DFT results

Q: What does DFT-r2SCAN give for a Li–N defect pair (Li_Ga–N_O) in monoclinic Ga2O3 (C1-symmetric configuration at the O (CN 3) and Ga (CN 4) positions, charge +2)?
A: The mean bond length d_N–O from the defect N to its 2 nearest O atoms (80-atom host supercell, 1×1×1 k-mesh) is 1.348 Å, the shortest Li–O bond length at the defect (80-site supercell, single k-point) is 1.745 Å and the total magnetic moment (spin contribution) is 1 Bohr magnetons.